First-principles data

According to MACE-MPA-0 (machine-learned potential), MnSnBi (Fmmm) has a volume of 22.3 Å^3/atom. At the PET-MAD-S 1.6 (machine-learned potential) level, rhombohedral CaZnSeTe (R3m) (pressurized to 1.5 GPa) shows a volume of 24.5 Å^3/atom.